Task: estimate the G0W0+BSE result for monoclinic C₂H₇NS (space group Cc, No. 9).
Answer: Eb (lowest direct exciton) 1.238 eV, lowest dipole-allowed exciton energy 5.813 eV and index of refraction at 589 nm (excitons included) 1.711

Q: What does HSE06+BSE give for triclinic ordered Ba₂CN₂BrI₀.₅Cl₀.₅ (space group P1, No. 1)?
A: The Eb (lowest direct exciton) is 1.270 eV, the lowest dipole-allowed exciton energy is 4.180 eV and the index of refraction at 589 nm (excitons included) is 1.943.